Simulation summary

r2SCAN+rVV10 gives a polar Pca2_1 Hf₀.₅Zr₀.₅O₂(001) slab between two RuAl(110) electrodes held at the same potential (8 cation layers, ordered alloy, CsCl-structure RuAl lattice-matched to the film, abrupt monodomain, P measured from cubic fluorite, top interface with an extra 1/2 F per outermost cation, polarization directed toward the top interface) (remark: not checked against measurements) a zero-field out-of-plane polarisation of the structure at the film centre, referenced to the cubic fluorite phase of 59.2 μC cm⁻², a D-field in the middle of the film of 60.4 μC cm⁻², a mid-film strain along the film normal, referenced to bulk with identical in-plane lattice constants of -0.3 % and a mean out-of-plane polar cation–anion displacement δ_z in the bulk crystal of 0.29 Å.

rev-vdW-DF2 gives the cyclo[C(CH₂CH₃)CH₂CH₂CH₂CH₂](a) → cyclo[C(CH₂CH₃)CH₂CH₂CH₂CH](a) + H(a) step on a NiAl(100) slab with Al termination a d_TS(C-H), breaking bond of 1.87 Å, a ν_imag of the transition state (magnitude, slab frozen) of 472 1/cm, a net atomic Bader charges summed over the adsorbate in the transition state of -0.93 e and a ZPE correction to E_a,fwd of -0.15 eV.

r2SCAN predicts that an O vacancy holding one H (charge 0; with one electron trapped on metals) in a-InGaZnO (In:Ga:Zn = 3:1:2) (remark: not checked against measurements; a learned potential made the glass; such forms are almost never the stable ones; most sites may ionize in a larger cell) has a SD of the complete ESR hyperfine pattern from In, Ga and H (7-site average) of 369.2 mT, a narrowest overall EPR linewidth (standard deviation) from In, Ga and H hyperfine interactions across 7 sites of 64.5 mT, a largest overall EPR linewidth (standard deviation) from In, Ga and H hyperfine interactions across 7 sites of 707.9 mT and a 1σ variation in the total rms hyperfine broadening of the ESR spectrum by In, Ga and H nuclei over 7 sites of 299.1 mT.

r2SCAN+rVV10//rev-vdW-DF2 gives cyclo[CH(SiCl₃)CHCHCHCH]* → Cp(ads) + SiCl₃* on the Si/Ti-terminated (0001) surface of Ti₅Si₃ (remark: the same calculation in rev-vdW-DF2 missed its lab check; run without spin, with rev-vdW-DF2's change with spin added; the program warned about an electronic state; only an estimate, as no saddle converged; further bonds break past the saddle) a transition-state energy relative to the adsorbed reactant of 0.66 eV and a saddle-point energy with respect to the gaseous reactant of -1.72 eV.

r2SCAN-D4//ωB97X-D3(BJ) predicts that the metathesis reaction RuCl₄ + AlH(CH₃)₂ → RuHCl₃ + Al(CH₃)₂Cl in the gas phase (remark: not checked against measurements; a ground state's spin is unsure) has a molar reaction enthalpy Δ_rH at T = 298 K of -145.9 kJ mol⁻¹.

HISS + one-dimensional multiphonon theory with HSE06 coupling predicts that Ca on Ga's site next to a vacancy of Ga in beta-Ga2O3 in C2/m (on the Ga site with 4 O neighbours at a mean 1.84 Å and the Ga site with 6 O neighbours at a mean 2.00 Å, net spin 1 μB at charge -1 and 0 μB at charge -2) (remark: one charge is never the lowest (negative U); the host also self-traps holes; from an extrapolated curve; near or past the s-wave limit, so it only shows fast capture; such values missed their lab check badly, and real capture can be far faster) has a σ_p(T = 300 K) for direct multiphonon capture of a hole at a defect of charge -2 of 9.9e-15 cm².

PBEsol predicts that the band of the symmetric Al-Mo stretch of Mo bonded to four Al and four Cl (mixed with the motion of the slab's own bonds; Al-Cl stretch of Cl bonded to Al and Mo; one mode per cell) at the reacting site before the step MoCl4* → MoCl3* + Cl* (earlier: MoCl5 dissociates at its bond to Cl) on clean Al(111) surface (1.1 nm² supercell) has a mean length of the bonds involved in the stretch of 2.567 Å.

HISS gives C_La in hexagonal lanthanum sesquioxide in P3̄m1 (M_tot = 0 μ_B at q = +1, M_tot = 1 μ_B at q = 0) (remark: one charge is never the lowest (negative U); from an extrapolated curve; such values missed their lab check) a structural relaxation energy of the q = 0 state from the atomic positions of the q = +1 state of 1.16 eV and a Huang–Rhys factor S for relaxation in charge state 0 from the geometry of charge state +1 of 39.

LAK on r2SCAN geometries gives an O atom (bonded to 2 In and 1 Ga; 3.97 Å from the defect) at an O vacancy (charge 0; the missing O was bonded to 2 In and 2 Ga; nearest metals In at 1.9 Å, Ga at 1.9 Å, Ga at 2.4 Å, In at 2.4 Å and In at 3.6 Å) in a-InGaZnO (In:Ga:Zn = 2:3:1) (remark: such values missed their lab check; a learned potential made the glass) a ¹⁷O quadrupolar coupling constant C_Q of 3.57 MHz.

ωB97M-V//r2SCAN+rVV10 gives the reaction O-SiH2(NEt2)* + H2O → O-SiH2(OH)* + HNEt2 (co-reactant's ligand exchange; following O-H* + SiH2(NEt2)2 → O-SiH2(NEt2)* + HNEt2; the grafted Si is bonded to one O of the surface) on hydroxylated HfO₂ (monoclinic) (1̄11), 2.3 terminal + 2.3 bridging OH/nm^2 (surface cell area 1.31 nm²) (remark: not checked against measurements) an energy of adsorption before reaction, with negative values for bound states of -1.28 eV, a ΔE_rxn from the separated reactants to the separated products of -0.38 eV and a reaction energy at the most stable site found, from separated reactants to separated products of -0.52 eV.

r2SCAN gives Pt_Ta in a-TaB₂ (averaged over the different sites) (remark: not checked against measurements; a learned potential made the glass; sites were chosen for an easy hop of the host's atom) a migration barrier into a neighboring Ta vacancy of 0.59 eV.

LDA predicts that a bilayer of GaSe-type Ga2SSe (S-Ga-Ga-Se from the bottom) on GaSe midway between AbbA BaaB and AbbA CbbC stacking (stacking sequence read from the bottom up, capital letters denote anions, lattice-matched by strain) (remark: not checked against measurements) has an energy relative to AbbA BaaB stacking of 13.83 meV per unit cell, an interlayer distance between facing atomic planes of 3.189 Å and an electrostatic potential jump from the vacuum below to the vacuum above of 208.3 mV.

RPBE on rescaled r2SCAN geometries predicts that a free-standing 0.79 nm diameter [010] nanowire of orthorhombic Ru₂Si in Pnma (15 atoms per unit cell, composition Ru₁₀Si₅, T = 300 K, transport along the wire axis) (remark: not checked against measurements; functionals differ widely on its moments; very sensitive to the Fermi level) has a ballistic conductance at E − E_F = -0.2 eV of 3.92 G₀, a ballistic conductance at E − E_F = -0.1 eV of 4.30 G₀, a ballistic conductance at E − E_F = +0.1 eV of 3.30 G₀ and a ballistic conductance at E − E_F = +0.2 eV of 3.36 G₀.

HSE06 (partly with r2SCAN force constants) + T-matrix predicts that Fᵢ in diamond cubic elemental silicon (in the q = -1 charge state) (remark: not checked against measurements) has a lowest resonant phonon-scattering frequency, sharp or broad, from the scattering phase shifts of 2.9 THz.

r2SCAN+rVV10 predicts that the etch step HBr(g) → Br (on 1 In) + H (on 1 O) (HBr splitting its H-Br bond, starting over In and O) on fluorinated bixbyite In₂O₃(111) with 10.1 F/nm² (surface unit cell of 1.78 nm²) (remark: not checked against measurements; no saddle was found; the surface has many forms, and lower ones may exist) has a forward activation energy, relative to the initial state (IS) of 0.00 eV.

rev-vdW-DF2 predicts that the reaction Mo(CH3C(O)CC(CH3)O)(acac)* → Mo(acac)* + CH3C(O)CC(CH3)O* on Mo(110) precovered with 11.4 O per nm² (1.75 nm² cell, acac: acetylacetonate) (remark: this method puts whole depositions too far uphill; the layer rearranges into a higher form than its reference, and a lower one may exist; an adsorbed state may be short-lived; the layer has a lower arrangement that the search missed) has an energy change of the surface reaction, each species adsorbed on its own of -1.53 eV.

ωB97M-V//ωB97X-D3(BJ) gives the gas-phase oxidative addition of CH₄ to IrCl₃ to form IrH(CH₃)Cl₃ an Eckart tunneling coefficient at the highest-lying TS of the triplet channel at 100 °C of 1.4, an Eckart tunneling coefficient at the highest-lying TS of the triplet channel at 200 °C of 1.2, an Eckart tunneling coefficient at the highest-lying TS of the triplet channel at 300 °C of 1.2 and an Eckart tunneling coefficient at the highest-lying TS of the triplet channel at 400 °C of 1.1.

PBE0-D3(BJ)//ωB97X-D3(BJ) gives gaseous Co(CF3)(CO)3 (name: tricarbonyl(trifluoromethyl)cobalt) (remark: not checked against measurements) an anion vertical electron detachment energy (VEDE) of 2.90 eV.

PBEsol predicts that a single Co adatom at an A step (with a square microfacet) of Zr(0001) (remark: the same calculation in r2SCAN+rVV10 missed its lab check on barriers; functionals disagree on its spin) has an activation energy for adatom hopping on the upper terrace of 0.419 eV, an activation energy for adatom hopping along the foot of the step of 0.705 eV, an energy barrier for an adatom at the upper step edge to descend by exchange with a step-edge atom of 0.315 eV and an Ehrlich–Schwoebel barrier for exchange (step-descent saddle energy minus terrace saddle energy) of -0.145 eV.

r2SCAN+rVV10 predicts that Ca/Ti co-doped zinc-blende Al₀.₇₅Sc₀.₂₅N (8.33% Ca and 8.33% Ti, as fractions of cation sites) (fully relaxed, single Al₂₈Sc₁₂Ti₄Ca₄N₄₈ SQS) (remark: not checked against measurements) has an energy above the wurtzite phase of 125.7 meV per formula unit.

r2SCAN+rVV10 gives a free-standing β-Ga₂O₃ (100) slab (C2/m phase) with 6 cation layers (indexed on a 12.2 × 3.0 × 5.8 Å cell, 2×1 cell, bare, doped with 1 Si for Ga and 1 N for O per 35 Å² cell, dopants in the middle layers) (remark: not checked against measurements) a mean doping-induced bond-vector change in cation layer 1 from the surface, averaged over both faces of 0.01 Å, a mean doping-induced bond-vector change in cation layer 2 from the surface, averaged over both faces of 0.03 Å and a mean doping-induced bond-vector change in cation layer 3 from the surface, averaged over both faces of 0.09 Å.

rev-vdW-DF2 gives H_ad on Ir(100) a shortest H–Ir bond length between adsorbate and surface of 1.80 Å.

rev-vdW-DF2 predicts that the reaction RhCl(CO)2* → RhCl(CO)* + CO* on Si-terminated MnP-type RhSi(011) (axes b < a < c) precovered with 3.8 N(CH3)2 per nm² (1.58 nm² surface supercell) has a d_TS(Rh-C), breaking bond of 3.38 Å, a ν_imag of the transition state (magnitude, slab frozen) of 101 1/cm, a net atomic Bader charges summed over the adsorbate in the transition state of -1.44 e and a ZPE correction to E_a,fwd of -0.03 eV.

r2SCAN+rVV10 gives the band of the skeletal bend at CH bonded to two C and Ir (mixed with the skeletal bend at Ir bonded to four C and two O; the higher in wavenumber of 2 such; one mode per cell) at the reacting site after the step O-H* + Ir(EtCp)(cod) → O-Ir(cod)* + EtCpH (cod = 1,5-cyclooctadiene) on α-cristobalite SiO2(101) with 4.9 single silanols per nm² (1.6 nm² cell) (remark: the product may have lower forms) an assigned motion's contribution to the vibrational band of 53 %.

PBEsol on r2SCAN+rVV10 geometries gives the short-circuited Al/PbTiO₃/Al heterostructure (tetragonal P4mm film, all layers (001)-oriented) (16 cation layers, TiO₂ below, PbO above, fcc Al lattice-matched to the film, abrupt interfaces, monodomain, polarization oriented away from the top interface) (remark: the same calculation in HSE06 missed its lab check; an electrode reconstructed; sensitive to the k-mesh; carriers spilled into the film in r2SCAN+rVV10, so barriers and fields reflect a pinned band edge, not the interface) an electron SBH at the interface on the tail side of the polarization vector of 0.20 eV, a conduction-band offset from the electrode Fermi level (P toward the interface) of -0.53 eV, a Schottky barrier for holes Φ_Bp (P away from the contact) of 1.40 eV and a φ_Bp at the interface where P points from the film into the electrode of 2.14 eV.

r2SCAN+rVV10 gives CaTiO₃ (perovskite, 8 f.u. cell, 1 Na in place of Ca, 1 Nb in place of Ti) (single quasirandom supercell with P1 symmetry at zero stress, pseudocubic axes a, b, c from shortest to longest) (remark: not checked against measurements; the perovskite cell's tilts and polarity may come from its cation order; the cell is polar, so this may be a frozen ferroelectric's response; includes local shifts around the defects) an ionic polarization P_ion (nominal charges) of 12.0 μC cm⁻².

DD-RSH-CAM predicts that Te_S in 1T-hafnium(IV) sulfide in P3̄m1 (remark: a further charge may be stable) has a highest thermodynamically stable charge state of 4 e and a lowest thermodynamically stable charge state of 0.00 e.

r2SCAN predicts that B_Si–C_Si in 3C-carborundum in F4̄3m (3C polytype, charge 0, Cs symmetry, local vibrational mode: the 3rd highest of 6, mostly of atoms other than the defect's C and B, in a phonon gap) (remark: its lab check passed, but had no case like this) has a harmonic frequency of 702 1/cm and a mode wavenumber in the harmonic approximation (defect B as B-10 rather than B-11) of 703 1/cm.

HSE06-D3(BJ)//r2SCAN+rVV10 gives the reaction N-AlCl2* + NH2 → N-AlCl(NH2)* + Cl (ligand's substitution by a radical; following N-H* + AlCl3 → N-AlCl2* + HCl; the grafted Al is bonded to one N and two NH2 of the surface) on (NH₂ + H)/AlN(101̄0) at a coverage of one NH₂ on each surface Al and one H on each surface N (0.93 nm² surface cell) a slab ε_LUMO referenced to the vacuum level (after the step, any evolved gas removed) of -1.57 eV.

r2SCAN gives the 98 O atoms in amorphous In-Ga-Zn oxide (In:Ga:Zn = 3:1:1) (defect-free, quenched sample 5) (remark: not checked against measurements; a learned potential made the glass) a mean initial-state ΔE_B(O 1s) for the 11 sites with 3 In + 1 Ga coordination (zero at the mean of all O sites) of 0.14 eV, a mean initial-state ΔE_B(O 1s) for the 15 sites with 3 In + 1 Zn coordination (zero at the mean of all O sites) of 0.06 eV, an initial-state ΔBE(O 1s), avg. of the 5 atoms bonded to 4 In vs. avg. of all O of 0.13 eV, a mean initial-state ΔE_B(O 1s) for the 4 sites with 1 In + 2 Ga coordination (zero at the mean of all O sites) of -0.20 eV, a mean initial-state O 1s BE shift from the all-site mean for the 3 sites with 1 In, 1 Ga and 1 Zn nearest neighbours of -0.16 eV and a mean initial-state O 1s BE shift from the all-site mean for the 4 sites with 1 In, 1 Ga and 2 Zn nearest neighbours of 0.31 eV.

r2SCAN gives a Si dangling bond (backed by two Si and one O) with added OH near the interface of SiO2 on Si0.75Ge0.25(001) strained to Si (depth in Si₀.₇₅Ge₀.₂₅ = 0.8 Å, relative to interface 2) (remark: one site in one model; this method missed its lab check) an O-H bond distance, charge state 0 of 0.970 Å, a harmonic O-H stretch wavenumber, charge state 0 of 3532 1/cm, an anharmonic oxygen-hydrogen stretching wavenumber, charge 0 of 3261 1/cm, a harmonic ν(O-D) at q = 0 of 2571 1/cm and an O-D stretch frequency including anharmonicity, defect charge 0 of 2428 1/cm.

B3LYP-D4/C-PCM gives the second reaction intermediate of aqueous-phase cleavage of SiH₂(GeH₃)-GeH₃, a SiGe cluster model, at the Si-Ge bond by the F⁻ anion (2 further explicit waters, etchant at 1 mol/L, associative path; at this point: with the bond broken and a new group on the center) an interatomic distance r(Si-Ge) for the bond to the departing group of 4.255 Å, a new Si–F bond length of 1.670 Å and an angle of the new bond relative to the bond to the leaving group of 96 °.